Simulation summary

Formula; Space group; System; Functional; Surface energy [J/m²]
Y2MgHfS6; P21/c; (112) surface; r2SCAN; 0.7
U2GeSe(22-1) surface; C2/c; -; r²SCAN+D4; 1.0
In2TiNb12O33; Cmmm; (010) surface; r2SCAN; 0.1
HfN; P63/mmc; (10-10) surface; r2SCAN; 2.1
lithium zinc selenide Li2ZnSe2; P42/nmc; (203) slab; r²SCAN+rVV10; 0.4
CdMgLi2Te2Br2(010) surface; Pmc21; -; r2SCAN; 0.2
calcium hafnium oxide Ca3Hf2O7; Cmc21; (100) slab; r2SCAN; 1.0
Pd7CdBrF15(011) surface; P1; -; r2SCAN; 0.6
MoLaCa2O5N(010) surface; P21; -; r2SCAN; 1.0
Y-Ni-Sn compound YNi4Sn; F-43m; (311) slab, nonmagnetic calculation; r2SCAN; 1.6
yttrium hafnium nitride YHf2N2; R-3m; (01-18) slab; r2SCAN; 1.8
beryllium gallium aluminum oxide Be2Ga2Al4O11; C2/c; (001) slab; r2SCAN; 1.4